With r²SCAN+U fit to orders, Monte Carlo, we obtain for MoLiF4 (I4_1md) (transition: Néel) a T_N (fit to magnetic configurations) of 2 K. With hybrid DFT (HSE06), we obtain for CaZn2As2 (P-3m1) a total magnetic moment per atom of 0.00 μB per atom. Calculations on SnK2Te5 (I4/mcm) with r²SCAN+rVV10 yield a density of 5.03 g cm⁻³, an E_hull (compound itself excluded from the hull) of -20 meV per atom and a crystal binding energy relative to isolated atoms of 2.88 eV per atom. Measurements on it find a density of 5.08 g/cm³ (tetragonal, direct density measurement). Calculations on V2ReO6Cl2 (P-3m1) with r²SCAN+rVV10 yield a total magnetic moment per atom of 0.00 μB per atom. Calculations on Gd4Ag15ZnIn4 (R3m) with DFT (r2SCAN) yield a volume per atom of 20.0 Å³ per atom. With DFT (r2SCAN), we obtain for Fe(OH)F (Pnma) a density of 3.90 g cm⁻³, an E_hull (compound itself excluded from the hull) of 49 meV per atom and a crystal binding energy relative to isolated atoms of 4.28 eV per atom. With r²SCAN+rVV10, we obtain for orthorhombic InS (Pnnm) a density of 5.15 g cm⁻³, an E_hull (compound itself excluded from the hull) of -35 meV per atom and a crystal binding energy relative to isolated atoms of 3.57 eV per atom. Measurements on InS (Pnnm) find a density of 5.18 g/cm³. Calculations on ScP2 (P2_1/c) with DFT (r2SCAN) yield a formation energy of -1.05 eV per atom. Calculations on InRbO2 (R-3m) with G0W0@r²SCAN (with r²SCAN's spin-orbit coupling added) yield a theoretical spin-orbit-corrected G0W0 minimum direct gap of 4.36 eV and a theoretical energy difference between the lowest direct and fundamental quasiparticle gaps (G₀W₀ including spin–orbit coupling) of 0.17 eV. Calculations on Heusler MnCo2Sb (Fm-3m) (transition: Curie) with PBE linear response yield a Weiss constant θ from linear-response J_ij of 925 K, a magnon band width W_mag (linear-response method) of 741 meV and a D_sw (linear response) of 384 meV Å². Calculations on cubic SnK2Cl6 (Fm-3m) with DFT (r2SCAN) yield an ε_elec from r2SCAN of 2.83. With r²SCAN+rVV10, we obtain for LiAlTe2 (P41212) a density of 3.90 g cm⁻³, an E_hull (compound itself excluded from the hull) of 47 meV per atom and a crystal binding energy relative to isolated atoms of 3.37 eV per atom.